First-principles data

[r2SCAN+D4] C2H4O2SeS (Pc): bulk modulus = 14 GPa
[r²SCAN] F3Sn (Fm-3m): bulk modulus = 55 GPa
[r2SCAN+U] orthorhombic CaVO3 (Pnma): bulk modulus = 186 GPa
[r²SCAN] Fe5Rh3 (Im-3m): bulk modulus = 209 GPa
[r²SCAN] Ga5Hf2Ni3 (Cmc2_1): bulk modulus = 145 GPa
[r²SCAN] Y3IrO6 (R-3): bulk modulus = 104 GPa
[r²SCAN] TiFePt2 (P4/mmm): bulk modulus = 210 GPa
[r²SCAN] AgMgZr2 (P4/mmm): bulk modulus = 81 GPa